Within HSE06+D3, MgSnSb2 (I-42d) is found to have a calculated minimum direct band gap of 1.25 eV, a density of 4.88 g cm⁻³ and an energy above the convex hull of competing phases of 83 meV per atom. MgAl2SbAsSe4 (P3m1) was studied in HSE06, where its calculated minimum direct band gap equals 2.00 eV and its bandgap calculated with spin–orbit coupling (SOC) equals 1.84 eV. Ag2HgGeSe3S (Cm) was studied in HSE06+D3, where its calculated minimum direct band gap equals 0.85 eV, its bandgap calculated with spin–orbit coupling (SOC) equals 0.78 eV, its density equals 6.42 g cm⁻³ and its energy above the convex hull of competing phases equals 24 meV per atom. Within HSE06, HgTa2O6 (Pbcn) is found to have a calculated minimum direct band gap of 4.56 eV. Cu2MgSiSe3S (Pmn21) was studied in HSE06, where its calculated minimum direct band gap equals 2.46 eV. Within HSE06, CsPrBr4 (P4/nbm) (remark: 4f levels left out) is found to have a calculated minimum direct band gap of 3.75 eV. Cu2CdGe3S8 (R-3m) was studied in HSE06, where its calculated minimum direct band gap equals 1.22 eV and its bandgap calculated with spin–orbit coupling (SOC) equals 0.99 eV. Within HSE06, Ga4NbO8 (C2/m) is found to have a calculated minimum direct band gap of 1.79 eV. Zn5In2Sn5N12 (Cm) was studied in HSE06, where its calculated minimum direct band gap equals 0.60 eV and its bandgap calculated with spin–orbit coupling (SOC) equals 0.61 eV. Within HSE06, Sr5V3O13 (P63/m) is found to have a calculated minimum direct band gap of 3.49 eV. Within HSE06, KCaAgSnO4 (P21/c) is found to have a calculated minimum direct band gap of 3.04 eV. Ba2Y2O5 (C2/m) was studied in HSE06, where its calculated minimum direct band gap equals 4.52 eV. AgCuP2N4 (I-4) was studied in HSE06+D3, where its calculated minimum direct band gap equals 4.17 eV, its bandgap calculated with spin–orbit coupling (SOC) equals 3.63 eV, its density equals 5.96 g cm⁻³ and its energy above the convex hull of competing phases equals 88 meV per atom. Within HSE06, Li2GaRhTi2O8 (P212121) is found to have a calculated minimum direct band gap of 3.81 eV. Within HSE06, Pb2HfO6 (Pbcn) is found to have a calculated minimum direct band gap of 2.04 eV. Within HSE06, Te4S5 (C2) is found to have a calculated minimum direct band gap of 1.91 eV. Hg3ZnSe4 (I-42m) was studied in HSE06, where its calculated minimum direct band gap equals 0.39 eV and its bandgap calculated with spin–orbit coupling (SOC) equals 0.26 eV. Within HSE06, SrCo2O4 (Pmmn) is found to have a calculated minimum direct band gap of 4.12 eV, a density of 5.62 g cm⁻³ and an energy above the convex hull of competing phases of -29 meV per atom. Cu2Mo4O13 (P-1) was studied in HSE06, where its calculated minimum direct band gap equals 2.01 eV. LiB7As2P6 (P-42m) was studied in PBEsol, where its calculated minimum direct band gap equals 1.35 eV. Mg2SnS4 (Cmmm) was studied in HSE06, where its calculated minimum direct band gap equals 2.24 eV. In experiments on Mg2SnS4 (orthorhombic, Pnma), the band gap is 2.05 eV (approximate). Mg3HgTe4 (P-43m) was studied in HSE06, where its calculated minimum direct band gap equals 1.99 eV. Si3N4 (silicon nitride) (P6/m) was studied in HSE06, where its calculated minimum direct band gap equals 4.90 eV. Measurements on Si3N4 (c (cubic), Fd-3m) find a band gap of 4.8 eV. monoclinic barium bismuthate (C2/m) was studied in HSE06, where its calculated minimum direct band gap equals 1.77 eV and its bandgap calculated with spin–orbit coupling (SOC) equals 0.59 eV.